{"compound": "AgBS2", "space_group": "I-42d", "method": "hybrid DFT (HSE06)", "computed band-gap energy [eV]": 3.0}
{"compound": "Cs6Cd6Te11", "space_group": "P1", "method": "hybrid DFT (HSE06)", "computed band-gap energy [eV]": 1.0}
{"compound": "tungstenite (WS₂)", "space_group": "P6₃/mmc", "method": "r²SCAN+rVV10", "computed band-gap energy [eV]": 1.2, "measured": "band gap 1.4 eV (indirect, bulk)"}
{"compound": "In₅S₇", "space_group": "C2/m", "method": "DFT (r2SCAN)", "computed band-gap energy [eV]": 0.0}
{"compound": "Ra2HgSn", "space_group": "Pmma", "method": "hybrid DFT (HSE06)", "computed band-gap energy [eV]": 0.0}
{"compound": "Ac₄La₃Te₈", "space_group": "I4/mmm", "method": "r²SCAN+rVV10", "computed band-gap energy [eV]": 0.0}
{"compound": "CsSnSb", "space_group": "P63mc", "method": "hybrid DFT (HSE06)", "computed band-gap energy [eV]": 0.6}
{"compound": "ScCu₂KB₂S₆", "space_group": "P3̄", "method": "hybrid DFT (HSE06)", "computed band-gap energy [eV]": 2.8}